Calculated properties

When AgSbS2 in Pnma is calculated with optPBE-vdW, the hole mass (harmonic mean over directions) is 1.442 m_e.
When the (001) surface of FeCo4Ni4 in I4/mmm (6.9 Å film) is calculated with DFT-LDA, the density of states within about 0.2 eV of the Fermi level is 1.406 states/eV per atom, the spin polarisation near the Fermi level is -73.09 % and the largest spin moment on one atom is 3.035 μB.
When WPt4Cu3 in I4/mmm is calculated with EAM (force field), the shear modulus (Hill average) is 54.71 GPa, the Young's modulus (Hill average) is 150.8 GPa, the elastic constant C11 is 237.5 GPa, the elastic constant C12 is 188.6 GPa, the elastic constant C13 is 188.8 GPa and the elastic constant C33 is 243.6 GPa.
When La3Cu in Imm2 is calculated with DFT (PBEsol), the bulk modulus is 37 GPa.